Relaxed structures from a DFT study of a C vacancy near the interface of SiO2 on 4H-SiC(11-20)

They can include metastable forms and reference structures, such as a clean host or a free molecule. Learned potentials proposed many of the starting structures, and made any amorphous part.

A periodic cell (C79H4O57Si106, charge +1, net moment 1 μB), relaxed in r2SCAN:
246
Lattice="10.6618 0 0 0 10.0772 0 0.455 0.5969 26.1351" pbc="T T T"
C 8.094 2.129 0.517
Si 2.795 0.173 0.613
C 2.814 2.094 0.585
C 6.409 9.534 0.607
Si 8.11 0.228 0.702
Si 4.561 5.204 0.708
C 4.541 7.093 0.654
C 10.04 7.238 0.733
Si 6.332 7.639 0.651
Si 1.01 2.65 0.763
Si 6.321 2.74 0.758
C 0.922 4.547 0.771
C 6.326 4.611 0.805
Si 9.91 5.37 0.769
C 1.077 9.531 0.752
Si 1.164 7.687 0.877
Si 9.011 2.746 2.125
Si 0.116 0.19 2.216
Si 5.439 0.167 2.151
Si 3.688 2.685 2.178
C 3.673 4.569 2.235
C 7.259 7.124 2.214
Si 3.709 7.73 2.24
Si 9.035 7.789 2.219
C 3.666 9.634 2.192
C 9.005 9.676 2.223
C 0.11 2.074 2.262
C 5.453 2.055 2.254
C 9.015 4.637 2.256
Si 1.9 5.181 2.274
Si 7.237 5.24 2.293
C 1.972 7.051 2.365
Si 2.794 0.184 3.741
Si 8.119 0.212 3.748
C 2.786 2.077 3.742
C 8.126 2.105 3.718
C 6.349 9.633 3.72
Si 1.004 2.698 3.79
Si 6.342 2.698 3.774
C 1.002 4.58 3.811
C 6.335 4.588 3.805
Si 4.566 5.216 3.771
Si 9.895 5.232 3.788
C 4.601 7.116 3.771
C 9.904 7.133 3.775
Si 1.024 7.74 3.81
Si 6.369 7.749 3.752
C 1.019 9.629 3.763
Si 0.125 0.19 5.302
Si 5.461 0.182 5.278
C 0.121 2.08 5.336
C 5.459 2.075 5.316
Si 3.679 2.697 5.287
Si 9.008 2.711 5.284
C 3.672 4.589 5.317
C 8.998 4.598 5.316
Si 1.905 5.227 5.316
Si 7.221 5.225 5.323
C 1.912 7.121 5.342
C 7.243 7.121 5.304
Si 3.692 7.742 5.299
Si 9.013 7.753 5.3
C 3.684 9.629 5.292
C 9.007 9.643 5.296
Si 2.8 0.181 6.834
Si 8.126 0.191 6.834
C 2.793 2.076 6.84
C 8.129 2.084 6.843
Si 9.889 5.23 6.828
C 4.577 7.112 6.84
C 9.907 7.125 6.843
Si 6.355 7.742 6.834
Si 1.015 7.759 6.85
C 6.35 9.63 6.832
Si 1.02 2.702 6.867
Si 6.343 2.698 6.854
C 0.998 4.588 6.852
C 6.328 4.588 6.869
Si 4.548 5.222 6.852
C 1.015 9.647 6.856
Si 1.855 5.276 8.348
Si 10.803 0.192 8.408
C 5.456 2.075 8.4
Si 3.675 2.688 8.38
Si 9.014 2.702 8.391
C 3.628 4.582 8.423
C 9.011 4.588 8.363
Si 7.23 5.223 8.386
C 1.915 7.138 8.386
C 7.251 7.116 8.374
Si 3.705 7.736 8.372
Si 9.021 7.755 8.368
C 3.687 9.62 8.38
C 9.022 9.644 8.381
Si 5.464 10.254 8.378
C 0.153 2.125 8.455
Si 9.908 5.266 9.84
C 2.82 2.044 9.926
C 8.129 2.069 9.929
Si 6.349 2.683 9.944
C 6.364 4.575 9.93
Si 4.585 5.203 9.93
C 4.597 7.092 9.897
C 9.921 7.131 9.909
Si 1.035 7.731 9.929
Si 6.374 7.729 9.913
C 1.023 9.619 9.946
C 6.352 9.617 9.92
Si 2.806 10.222 9.929
Si 8.128 10.25 9.923
Si 1.065 2.642 10.05
C 9.106 4.574 11.416
Si 7.283 5.205 11.448
C 1.924 7.034 11.439
C 7.291 7.097 11.44
Si 3.714 7.681 11.43
C 5.466 2.047 11.495
Si 3.699 2.651 11.462
Si 9.018 2.681 11.465
C 3.731 4.533 11.471
Si 1.975 5.123 11.544
Si 9.055 7.733 11.468
C 3.683 9.575 11.467
C 9.015 9.616 11.46
Si 5.455 10.232 11.467
Si 10.792 10.231 11.496
C 10.782 2.057 11.559
C 2.754 2.012 12.935
C 4.661 7.016 12.904
C 8.106 2.039 12.997
C 6.415 4.555 13.01
Si 4.628 5.144 13.025
Si 9.97 5.218 12.971
C 9.962 7.097 13.003
Si 1.081 7.707 13.021
Si 6.398 7.723 12.963
C 1.014 9.588 13.019
C 6.318 9.613 12.998
Si 2.779 10.207 13.009
Si 8.096 10.216 12.999
Si 1.036 2.691 13.111
Si 6.353 2.671 13.053
C 1.093 4.587 13.081
Si 3.873 7.66 14.411
Si 3.591 2.571 14.464
Si 8.992 2.714 14.453
C 9.061 4.593 14.472
Si 7.311 5.282 14.501
C 7.275 7.14 14.507
C 2.09 7.181 14.538
Si 9.032 7.684 14.539
C 3.735 9.501 14.498
C 8.998 9.539 14.476
Si 10.709 10.188 14.533
C 5.38 2.02 14.583
C 10.734 2.007 14.619
C 3.752 4.477 14.602
Si 2.023 5.308 14.633
Si 5.465 10.2 14.6
H 8.508 9.913 15.384
H 2.882 2.062 15.652
O 4.775 7.232 15.739
O 0.979 5.023 15.842
O 3.073 9.448 15.822
O 6.216 9.439 15.848
O 5.476 2.665 15.902
O 6.462 4.971 15.857
Si 10.033 5.291 15.925
O 9.723 6.902 15.851
O 0.572 9.433 15.878
O 8.446 2.328 15.963
O 0.333 2.396 16.026
Si 5.011 4.263 16.016
Si 6.311 7.791 15.991
Si 1.796 8.377 15.983
Si 9.669 2.782 16.965
O 9.598 4.407 17.219
O 4.375 4.614 17.438
O 6.959 7.445 17.436
O 1.661 7.562 17.355
O 9.64 2.046 18.361
Si 7.172 8.093 18.928
Si 4.556 4.28 19.007
Si 1.727 7.774 18.96
O 8.608 8.854 18.972
O 5.859 9.02 19.13
O 3.299 8.048 19.212
O 3.95 2.834 19.296
O 0.623 8.9 19.342
O 6.125 4.288 19.365
O 3.761 10.443 19.613
Si 9.304 2.091 19.942
O 3.772 5.351 19.9
O 1.404 6.457 19.85
Si 4.415 9.015 19.853
Si 9.832 9.188 20.005
Si 3.294 1.733 20.25
O 7.755 2.421 20.2
O 7.204 7.059 20.161
O 1.696 1.94 20.257
O 9.688 0.638 20.481
O 10.171 3.193 20.737
Si 6.87 3.678 20.671
Si 2.478 5.69 20.804
Si 0.996 2.952 21.307
O 7.741 4.845 21.348
O 1.779 4.363 21.383
O 9.721 8.372 21.386
O 4.601 8.631 21.409
Si 7.179 6.331 21.608
O 3.703 1.775 21.81
O 5.782 3.251 21.763
O 3.018 6.597 22.038
O 5.66 6.344 22.181
Si 4.412 7.357 22.389
Si 4.986 2.201 22.673
O 1.006 2.29 22.796
O 8.112 6.987 22.755
Si 8.987 8.343 22.817
O 5.895 0.919 22.979
O 7.991 9.573 23.126
Si 7.189 0.66 23.911
O 8.071 2.027 23.922
O 4.412 7.899 23.909
O 4.525 2.89 24.049
O 10.034 3.78 24.045
O 10.135 8.283 23.964
Si 0.849 3.134 24.162
O 2.213 4.025 24.341
O 7.579 4.565 24.43
Si 8.634 3.309 24.733
Si 3.629 3.674 25.117
Si 3.956 8.363 25.372
Si 10.298 8.992 25.397
O 6.469 10.477 25.373
O 4.307 5.104 25.527
Si 7.758 5.806 25.49
O 7.438 7.431 25.46
O 0.964 9.967 25.525
O 3.865 10.003 25.479
O 9.144 10.126 25.521
O 0.747 2.461 25.64
H 6.003 2.887 25.737
O 9.367 5.665 25.669
O 2.467 7.755 25.7
H 1.904 5.538 26.034

A periodic cell (C79H4O57Si106, charge +1, net moment 1 μB), relaxed in r2SCAN:
246
Lattice="10.6618 0 0 0 10.0772 0 0.455 0.5969 26.1351" pbc="T T T"
C 8.111 2.111 0.518
Si 2.811 0.153 0.612
C 2.833 2.074 0.579
C 6.425 9.517 0.608
Si 8.126 0.209 0.704
Si 4.579 5.186 0.712
C 4.559 7.074 0.658
C 10.057 7.217 0.738
Si 6.349 7.622 0.654
C 1.093 9.509 0.75
Si 1.028 2.628 0.756
Si 6.338 2.721 0.76
C 0.94 4.526 0.773
C 6.344 4.593 0.811
Si 9.928 5.349 0.777
Si 1.181 7.665 0.881
Si 9.028 2.726 2.126
Si 5.455 0.147 2.152
Si 0.132 0.167 2.213
Si 3.706 2.664 2.174
C 3.693 4.548 2.237
C 7.276 7.105 2.219
Si 3.725 7.709 2.243
Si 9.052 7.768 2.226
C 3.681 9.612 2.191
C 9.02 9.655 2.226
C 5.47 2.035 2.253
C 0.127 2.051 2.253
C 9.035 4.617 2.267
Si 1.92 5.158 2.277
Si 7.257 5.221 2.3
C 1.989 7.028 2.37
Si 2.808 0.161 3.738
Si 8.133 0.192 3.75
C 2.803 2.054 3.735
C 8.142 2.085 3.718
C 6.363 9.613 3.722
Si 1.021 2.672 3.779
Si 6.359 2.679 3.774
C 1.024 4.555 3.814
C 6.358 4.569 3.813
Si 4.588 5.195 3.772
Si 9.918 5.21 3.801
C 4.617 7.095 3.776
C 9.92 7.111 3.784
Si 1.041 7.714 3.817
Si 6.385 7.729 3.758
C 1.035 9.602 3.759
Si 0.139 0.154 5.297
Si 5.471 0.163 5.277
C 0.135 2.045 5.311
C 5.473 2.057 5.314
Si 3.695 2.674 5.28
Si 9.024 2.688 5.283
C 3.7 4.566 5.319
C 9.027 4.576 5.337
Si 1.929 5.199 5.322
Si 7.252 5.206 5.33
C 7.257 7.101 5.312
Si 3.706 7.72 5.303
Si 9.026 7.731 5.31
C 3.695 9.607 5.29
C 9.018 9.621 5.3
C 1.928 7.09 5.352
Si 8.133 0.174 6.835
C 2.803 2.053 6.829
C 8.137 2.071 6.839
Si 1.024 2.666 6.831
Si 6.36 2.683 6.849
Si 4.594 5.206 6.845
C 4.587 7.095 6.848
Si 6.364 7.727 6.841
C 6.357 9.614 6.832
Si 2.805 10.232 6.828
C 1.019 4.554 6.856
C 6.376 4.574 6.879
Si 9.915 5.211 6.861
C 9.913 7.102 6.859
Si 1.027 7.705 6.869
C 1.028 9.597 6.851
C 5.471 2.059 8.391
C 10.786 2.052 8.371
Si 3.702 2.67 8.36
Si 9.018 2.691 8.386
C 3.706 4.558 8.396
C 9.074 4.585 8.431
Si 1.938 5.138 8.358
Si 7.258 5.218 8.415
C 1.906 7.05 8.43
C 7.253 7.108 8.39
Si 3.698 7.707 8.384
Si 9.021 7.74 8.383
C 3.683 9.6 8.377
C 9.014 9.624 8.384
Si 5.466 10.24 8.374
Si 10.793 10.233 8.378
C 2.813 2.056 9.894
C 8.122 2.08 9.926
Si 1.054 2.652 9.862
Si 6.342 2.696 9.939
C 6.356 4.587 9.947
Si 4.577 5.217 9.932
C 4.59 7.105 9.914
C 9.916 7.141 9.94
Si 1.03 7.743 9.944
Si 6.367 7.742 9.923
C 1.017 9.63 9.927
C 6.346 9.629 9.925
Si 2.8 10.235 9.915
Si 8.122 10.261 9.92
Si 9.898 5.277 9.994
Si 3.656 2.695 11.44
C 3.634 4.583 11.443
Si 3.71 7.738 11.443
C 5.437 2.091 11.484
C 10.793 2.147 11.472
Si 9.001 2.713 11.461
C 9.03 4.599 11.487
Si 7.239 5.233 11.479
C 7.276 7.127 11.457
C 1.921 7.156 11.486
Si 9.042 7.77 11.487
C 3.676 9.623 11.464
C 9.01 9.657 11.462
Si 5.441 10.272 11.463
Si 10.789 10.287 11.466
Si 1.879 5.297 11.555
C 2.729 2.061 12.919
C 4.637 7.058 12.914
C 8.084 2.076 12.995
Si 6.323 2.711 13.045
C 6.354 4.594 13.024
Si 4.565 5.185 13.02
Si 9.928 5.263 13.009
C 9.943 7.144 13.025
Si 1.055 7.787 13.043
Si 6.375 7.764 12.971
C 0.987 9.663 13.016
C 6.3 9.655 12.996
Si 2.76 10.259 13.001
Si 8.078 10.256 13.001
Si 1.016 2.752 13.065
C 1.055 4.646 13.085
Si 3.846 7.709 14.417
Si 3.559 2.615 14.452
Si 8.962 2.76 14.456
C 9.012 4.64 14.502
Si 7.263 5.329 14.516
C 7.246 7.187 14.516
C 3.712 9.551 14.492
C 8.977 9.588 14.483
Si 10.685 10.252 14.529
C 5.349 2.064 14.573
C 10.708 2.069 14.586
C 3.705 4.522 14.604
Si 1.981 5.362 14.642
C 2.061 7.24 14.55
Si 9.004 7.733 14.557
Si 5.442 10.246 14.595
H 8.484 9.971 15.386
H 2.854 2.093 15.637
O 4.744 7.287 15.748
O 3.056 9.509 15.819
O 6.189 9.49 15.848
O 5.455 2.716 15.886
O 6.412 5.032 15.875
O 0.938 5.089 15.853
Si 9.99 5.341 15.95
O 9.682 6.952 15.877
O 0.556 9.501 15.875
O 8.441 2.355 15.972
O 0.328 2.472 15.989
Si 4.969 4.305 16.015
Si 6.28 7.843 15.998
Si 1.777 8.441 15.989
Si 9.673 2.819 16.959
O 9.578 4.439 17.241
O 4.327 4.629 17.443
O 6.933 7.498 17.44
O 1.653 7.625 17.36
O 9.689 2.062 18.346
Si 7.163 8.132 18.934
Si 4.541 4.272 19.003
Si 1.734 7.795 18.968
O 8.612 8.872 18.974
O 3.318 8.017 19.22
O 5.856 9.07 19.151
O 4.015 2.789 19.273
O 6.111 4.329 19.353
O 0.637 8.925 19.364
O 3.681 10.415 19.628
O 1.393 6.471 19.843
Si 9.31 2.108 19.919
O 3.728 5.294 19.922
Si 4.405 9.019 19.864
Si 9.836 9.205 20.01
O 7.756 2.449 20.131
Si 3.296 1.741 20.242
O 1.709 2.016 20.238
O 7.192 7.088 20.157
O 9.682 0.658 20.475
Si 6.873 3.694 20.638
O 10.157 3.204 20.742
Si 2.45 5.701 20.816
Si 0.983 2.98 21.313
O 7.744 4.858 21.321
O 1.72 4.41 21.432
O 9.724 8.387 21.389
O 4.605 8.64 21.42
Si 7.175 6.339 21.593
O 5.809 3.239 21.741
O 3.715 1.785 21.799
O 3.013 6.617 22.032
O 5.655 6.338 22.163
Si 4.415 7.357 22.387
Si 5.004 2.203 22.659
O 8.11 6.986 22.744
O 1.013 2.283 22.786
Si 8.99 8.337 22.82
O 5.903 0.916 22.978
O 7.996 9.566 23.134
Si 7.194 0.654 23.914
O 8.083 2.016 23.926
O 4.428 7.88 23.913
O 4.549 2.896 24.035
O 10.05 3.767 24.049
O 10.138 8.262 23.967
Si 0.865 3.119 24.159
O 2.23 4.008 24.341
O 7.597 4.553 24.432
Si 8.651 3.295 24.736
Si 3.648 3.66 25.114
Si 3.972 8.342 25.376
Si 10.312 8.97 25.399
O 6.481 10.466 25.378
O 4.323 5.09 25.531
Si 7.775 5.789 25.497
O 7.457 7.413 25.464
O 0.982 9.941 25.523
O 3.881 9.981 25.479
O 9.163 10.108 25.526
O 0.766 2.438 25.632
H 6.02 2.875 25.736
O 9.384 5.644 25.68
O 2.485 7.731 25.706
H 1.921 5.52 26.037

A periodic cell (C79H4O57Si106, charge +2), relaxed in r2SCAN:
246
Lattice="10.6618 0 0 0 10.0772 0 0.455 0.5969 26.1351" pbc="T T T"
C 8.103 2.122 0.516
Si 2.803 0.167 0.607
C 2.824 2.087 0.58
Si 6.341 7.634 0.646
C 6.417 9.528 0.603
Si 8.118 0.222 0.697
Si 4.572 5.198 0.703
C 4.551 7.087 0.654
C 10.049 7.23 0.734
C 1.086 9.523 0.748
Si 1.021 2.642 0.754
Si 6.331 2.733 0.752
C 0.932 4.539 0.775
C 6.336 4.605 0.805
Si 9.921 5.363 0.768
Si 1.173 7.679 0.874
Si 5.448 0.16 2.144
Si 9.02 2.738 2.117
Si 0.123 0.182 2.208
Si 3.699 2.677 2.168
C 3.684 4.561 2.235
C 7.268 7.118 2.215
Si 3.718 7.723 2.235
Si 9.044 7.782 2.215
C 3.674 9.626 2.19
C 9.012 9.668 2.223
C 5.462 2.048 2.252
C 0.119 2.066 2.258
C 9.026 4.629 2.261
Si 1.913 5.173 2.273
Si 7.248 5.234 2.289
C 1.982 7.042 2.367
Si 2.801 0.176 3.732
Si 8.126 0.205 3.742
C 2.794 2.069 3.737
C 8.134 2.098 3.718
Si 6.378 7.742 3.747
C 6.356 9.626 3.72
Si 1.013 2.686 3.779
Si 6.352 2.691 3.766
C 1.013 4.569 3.819
C 6.349 4.581 3.808
Si 4.58 5.21 3.762
Si 9.906 5.224 3.788
C 4.61 7.108 3.772
C 9.914 7.124 3.778
Si 1.032 7.73 3.805
C 1.027 9.619 3.76
Si 0.131 0.175 5.29
Si 5.466 0.175 5.27
C 0.128 2.067 5.326
C 5.465 2.069 5.314
Si 3.688 2.688 5.275
Si 9.014 2.7 5.277
C 3.688 4.581 5.318
C 9.017 4.588 5.329
Si 1.923 5.219 5.312
Si 7.24 5.219 5.318
C 1.922 7.108 5.346
C 7.251 7.114 5.307
Si 3.702 7.736 5.293
Si 9.02 7.745 5.296
C 3.689 9.622 5.29
C 9.013 9.634 5.297
Si 2.804 0.172 6.823
Si 8.127 0.178 6.827
C 2.797 2.068 6.834
C 8.127 2.074 6.839
Si 1.025 2.682 6.843
Si 6.347 2.689 6.845
Si 4.585 5.221 6.832
Si 9.902 5.225 6.84
C 4.585 7.11 6.844
C 9.913 7.114 6.85
Si 1.019 7.74 6.846
Si 6.363 7.739 6.831
C 6.351 9.625 6.832
C 1.012 4.574 6.883
C 6.355 4.581 6.87
C 1.022 9.626 6.851
Si 1.969 5.258 8.299
C 5.457 2.071 8.398
C 10.786 2.083 8.406
Si 3.684 2.682 8.361
Si 8.997 2.686 8.382
C 3.684 4.574 8.408
C 9.034 4.577 8.389
Si 7.233 5.223 8.394
C 1.919 7.109 8.405
C 7.254 7.112 8.383
Si 3.715 7.737 8.376
Si 9.023 7.739 8.369
C 3.684 9.623 8.38
C 9.016 9.626 8.385
Si 10.79 10.236 8.383
Si 5.467 10.252 8.373
C 2.79 2.079 9.912
C 8.119 2.071 9.929
Si 6.339 2.689 9.941
C 6.361 4.582 9.938
Si 4.593 5.22 9.93
Si 9.819 5.248 9.92
C 4.597 7.106 9.906
C 9.931 7.104 9.926
Si 1.036 7.735 9.935
Si 6.376 7.739 9.918
C 1.014 9.623 9.937
C 6.347 9.626 9.923
Si 2.799 10.23 9.922
Si 8.122 10.25 9.922
Si 1.006 2.54 9.959
Si 3.725 7.723 11.438
C 5.444 2.073 11.489
C 10.773 2.095 11.524
Si 3.673 2.676 11.46
Si 8.989 2.686 11.471
C 3.695 4.562 11.457
C 9.054 4.577 11.462
Si 7.247 5.22 11.47
C 1.929 7.108 11.465
C 7.284 7.111 11.45
Si 9.05 7.742 11.485
C 3.677 9.611 11.465
C 9.009 9.628 11.461
Si 10.782 10.241 11.49
Si 5.449 10.256 11.467
Si 1.992 5.259 11.593
C 2.739 2.041 12.931
C 4.65 7.043 12.911
C 8.088 2.053 13.001
C 1.072 4.617 13.049
C 6.384 4.574 13.021
Si 4.606 5.172 13.038
Si 9.945 5.244 12.994
C 9.954 7.121 13.018
Si 6.389 7.747 12.975
Si 1.065 7.753 13.045
C 1 9.628 13.021
C 6.306 9.636 12.999
Si 2.769 10.236 13.013
Si 8.083 10.231 13.008
Si 1.026 2.719 13.093
Si 6.332 2.689 13.055
Si 3.862 7.691 14.422
Si 3.574 2.595 14.468
Si 8.973 2.736 14.462
C 9.037 4.615 14.485
Si 7.288 5.307 14.516
C 2.078 7.213 14.546
C 7.261 7.164 14.515
C 3.72 9.529 14.5
C 8.987 9.564 14.485
Si 10.695 10.222 14.54
C 5.361 2.043 14.582
C 10.72 2.042 14.605
C 3.73 4.502 14.604
Si 2.014 5.343 14.642
Si 9.017 7.708 14.558
Si 5.452 10.224 14.606
H 8.494 9.942 15.39
H 2.858 2.082 15.65
O 4.762 7.259 15.743
O 0.954 5.038 15.823
O 3.065 9.477 15.824
O 6.203 9.464 15.85
O 5.458 2.689 15.897
O 6.438 4.996 15.867
Si 10.01 5.312 15.941
O 9.71 6.923 15.863
O 0.566 9.466 15.878
O 8.442 2.34 15.97
O 0.328 2.431 16.006
Si 4.99 4.284 16.031
Si 6.297 7.818 16.007
Si 1.787 8.408 16.001
Si 9.67 2.794 16.973
O 9.591 4.419 17.229
O 4.344 4.626 17.445
O 6.953 7.466 17.439
O 1.652 7.581 17.359
O 9.667 2.046 18.358
Si 7.168 8.11 18.939
Si 4.544 4.276 19.016
Si 1.729 7.78 18.973
O 8.611 8.86 18.971
O 5.854 9.038 19.131
O 3.307 8.033 19.206
O 3.971 2.813 19.282
O 0.627 8.909 19.348
O 6.117 4.304 19.353
O 3.723 10.428 19.616
Si 9.306 2.094 19.939
O 3.751 5.328 19.917
O 1.397 6.46 19.852
Si 4.409 9.015 19.855
Si 9.833 9.192 20.01
Si 3.29 1.733 20.245
O 1.696 1.969 20.247
O 7.753 2.432 20.16
O 7.197 7.072 20.164
O 9.684 0.642 20.483
O 10.162 3.195 20.744
Si 6.87 3.682 20.652
Si 2.462 5.692 20.819
Si 0.988 2.96 21.312
O 7.741 4.847 21.334
O 1.752 4.378 21.41
O 9.72 8.37 21.385
O 4.603 8.629 21.409
Si 7.176 6.33 21.605
O 5.79 3.242 21.746
O 3.703 1.778 21.804
O 3.012 6.606 22.043
O 5.656 6.336 22.175
Si 4.413 7.354 22.386
Si 4.992 2.199 22.662
O 1.009 2.281 22.794
O 8.11 6.98 22.755
Si 8.988 8.334 22.817
O 5.896 0.914 22.974
O 7.994 9.566 23.13
Si 7.189 0.655 23.905
O 8.076 2.02 23.921
O 4.424 7.891 23.909
O 4.538 2.891 24.04
O 10.042 3.776 24.046
O 10.138 8.27 23.964
Si 0.855 3.125 24.158
O 2.219 4.018 24.344
O 7.586 4.559 24.429
Si 8.641 3.302 24.725
Si 3.639 3.669 25.108
Si 3.965 8.355 25.367
Si 10.307 8.983 25.391
O 6.475 10.473 25.373
O 4.315 5.098 25.528
Si 7.768 5.8 25.485
O 7.45 7.425 25.461
O 0.977 9.954 25.523
O 3.875 9.994 25.478
O 9.158 10.119 25.523
O 0.754 2.451 25.638
H 6.009 2.88 25.734
O 9.376 5.656 25.674
O 2.479 7.743 25.703
H 1.917 5.532 26.04

A periodic cell (C79H4O57Si106, charge -2), relaxed in r2SCAN:
246
Lattice="10.6618 0 0 0 10.0772 0 0.455 0.5969 26.1351" pbc="T T T"
C 8.106 2.118 0.51
Si 2.808 0.159 0.622
C 2.824 2.083 0.578
C 6.422 9.523 0.611
Si 8.123 0.214 0.713
Si 4.575 5.191 0.713
C 4.556 7.082 0.652
C 10.053 7.226 0.732
Si 6.348 7.627 0.662
Si 1.019 2.638 0.764
Si 6.332 2.728 0.765
C 0.935 4.536 0.751
C 6.341 4.6 0.802
Si 9.923 5.355 0.777
C 1.089 9.518 0.75
Si 1.178 7.674 0.887
Si 9.023 2.733 2.137
Si 0.13 0.175 2.227
Si 5.451 0.154 2.165
C 5.464 2.042 2.246
C 0.12 2.058 2.245
Si 3.699 2.673 2.187
C 3.689 4.557 2.222
C 7.273 7.111 2.212
Si 9.051 7.774 2.237
C 3.678 9.621 2.188
C 9.018 9.661 2.221
C 9.029 4.624 2.251
Si 1.914 5.166 2.27
Si 7.252 5.226 2.304
Si 3.722 7.717 2.253
C 1.986 7.037 2.361
C 2.796 2.064 3.728
C 8.134 2.09 3.706
C 6.361 9.619 3.718
Si 2.803 0.173 3.754
Si 8.133 0.198 3.764
Si 1.014 2.685 3.789
Si 6.353 2.686 3.784
C 1.022 4.566 3.778
C 6.352 4.576 3.797
Si 4.579 5.203 3.78
Si 9.917 5.213 3.8
C 4.615 7.104 3.768
C 9.919 7.117 3.775
Si 1.04 7.724 3.827
Si 6.383 7.735 3.77
C 1.031 9.612 3.757
Si 0.14 0.171 5.322
Si 5.466 0.173 5.293
C 0.134 2.056 5.3
C 5.463 2.064 5.303
Si 3.682 2.69 5.3
Si 9.024 2.691 5.295
C 3.687 4.581 5.297
C 9.023 4.58 5.308
Si 1.911 5.211 5.317
Si 7.252 5.207 5.332
C 1.924 7.108 5.34
C 7.257 7.107 5.303
Si 3.7 7.733 5.317
Si 9.029 7.734 5.325
C 3.691 9.621 5.287
C 9.018 9.624 5.295
Si 2.797 0.18 6.85
C 2.799 2.073 6.83
C 8.122 2.062 6.821
C 1.019 4.578 6.791
C 6.354 4.58 6.837
Si 4.591 5.214 6.843
C 4.586 7.111 6.838
C 9.915 7.103 6.849
C 6.355 9.617 6.829
Si 8.136 0.174 6.853
Si 1.007 2.698 6.869
Si 6.355 2.69 6.855
Si 9.912 5.203 6.861
Si 1.034 7.718 6.892
Si 6.36 7.733 6.851
C 1.023 9.621 6.862
C 8.963 4.577 8.347
Si 10.807 0.249 8.423
C 5.476 2.061 8.386
C 10.79 2.139 8.391
Si 3.692 2.699 8.394
Si 9.03 2.697 8.38
C 3.757 4.58 8.355
Si 1.926 5.073 8.393
Si 7.232 5.211 8.388
C 1.913 7.052 8.412
C 7.25 7.109 8.38
Si 3.678 7.716 8.39
Si 9.041 7.714 8.406
C 3.674 9.622 8.386
C 9.03 9.62 8.388
Si 5.456 10.249 8.386
Si 2.759 0.246 9.924
C 2.791 2.144 9.906
C 8.131 2.07 9.931
Si 6.356 2.685 9.946
C 6.363 4.577 9.941
Si 9.9 5.054 9.927
Si 4.586 5.197 9.934
C 9.941 7.039 9.925
C 4.592 7.095 9.905
Si 1.032 7.703 9.939
Si 6.364 7.73 9.92
C 1.012 9.626 9.939
C 6.348 9.618 9.921
Si 8.132 10.253 9.925
Si 1.03 3.397 9.952
Si 3.673 2.689 11.43
C 7.278 7.108 11.449
Si 3.685 7.699 11.428
C 5.456 2.062 11.495
Si 9.014 2.695 11.49
C 3.764 4.561 11.509
C 8.979 4.577 11.511
Si 1.941 5.06 11.518
Si 7.245 5.208 11.489
C 1.92 7.04 11.456
Si 9.065 7.717 11.454
C 3.666 9.608 11.452
C 9.021 9.619 11.454
Si 5.436 10.252 11.459
Si 10.796 10.331 11.467
C 10.758 2.135 11.57
C 2.737 2.041 12.928
C 4.649 7.043 12.912
C 8.07 2.04 13.024
Si 4.609 5.165 13.032
Si 9.955 5.218 12.989
C 9.954 7.103 13.017
Si 1.075 7.726 12.999
Si 6.383 7.742 12.956
C 1.003 9.615 13.009
C 6.306 9.628 12.997
Si 2.763 10.24 12.989
Si 8.09 10.225 12.984
Si 1.005 2.725 13.083
Si 6.328 2.687 13.053
C 6.38 4.573 13.063
C 1.083 4.617 13.161
Si 3.558 2.601 14.447
Si 3.854 7.684 14.401
Si 8.979 2.72 14.456
C 9.046 4.606 14.518
Si 7.296 5.295 14.521
C 2.073 7.21 14.548
C 7.264 7.159 14.512
Si 9.025 7.699 14.531
C 3.723 9.525 14.486
C 8.991 9.551 14.471
Si 10.701 10.216 14.508
C 5.344 2.042 14.584
C 10.724 2.028 14.623
C 3.725 4.506 14.622
Si 5.448 10.226 14.582
Si 1.981 5.326 14.653
H 8.499 9.936 15.371
H 2.869 2.098 15.653
O 4.755 7.27 15.752
O 3.056 9.493 15.819
O 5.488 2.7 15.9
O 6.439 5.023 15.898
O 0.975 5.093 15.928
Si 10.021 5.315 15.947
O 9.69 6.926 15.879
Si 1.783 8.419 15.949
O 0.551 9.466 15.88
O 6.198 9.47 15.851
O 8.439 2.338 15.988
O 0.331 2.422 16.047
Si 4.994 4.287 15.992
Si 6.294 7.822 15.965
Si 9.668 2.809 16.958
O 9.588 4.426 17.26
O 4.365 4.617 17.446
O 6.931 7.497 17.442
O 1.672 7.628 17.356
O 9.641 2.062 18.367
Si 1.744 7.791 18.944
Si 7.168 8.132 18.915
Si 4.569 4.265 18.989
O 8.616 8.88 18.988
O 3.329 8.006 19.239
O 5.869 9.078 19.171
O 4.049 2.782 19.291
O 6.133 4.321 19.378
O 0.651 8.919 19.378
O 3.675 10.409 19.63
O 1.407 6.468 19.833
Si 9.307 2.106 19.932
O 3.749 5.279 19.923
Si 4.412 9.019 19.861
Si 9.849 9.208 20.009
Si 3.309 1.74 20.242
O 1.724 2.026 20.239
O 7.757 2.432 20.214
O 7.199 7.091 20.151
O 9.703 0.659 20.491
O 10.164 3.206 20.747
Si 6.876 3.696 20.672
Si 2.467 5.703 20.798
Si 0.991 2.988 21.311
O 7.748 4.869 21.341
O 1.729 4.418 21.425
O 9.735 8.389 21.391
O 4.605 8.654 21.425
Si 7.18 6.354 21.59
O 3.728 1.772 21.8
O 5.797 3.267 21.773
O 3.022 6.619 22.021
O 5.66 6.357 22.163
Si 4.415 7.37 22.39
Si 5.003 2.205 22.674
O 8.111 7.005 22.739
O 1.022 2.293 22.783
Si 8.996 8.353 22.821
O 5.918 0.927 22.975
O 8.002 9.584 23.119
Si 7.207 0.667 23.922
O 8.089 2.032 23.915
O 4.418 7.892 23.912
O 4.531 2.883 24.045
O 10.05 3.772 24.037
O 10.14 8.281 23.966
Si 0.867 3.132 24.159
O 2.236 4.018 24.324
O 7.603 4.565 24.423
Si 8.653 3.306 24.748
Si 3.642 3.664 25.129
Si 3.969 8.354 25.386
Si 10.306 8.981 25.411
O 6.483 10.473 25.371
O 4.327 5.096 25.516
Si 7.772 5.797 25.501
O 7.452 7.421 25.456
O 0.97 9.96 25.519
O 3.877 9.994 25.474
O 9.149 10.116 25.516
O 0.768 2.45 25.624
H 6.022 2.892 25.729
O 9.384 5.658 25.664
O 2.476 7.75 25.694
H 1.908 5.527 26.01
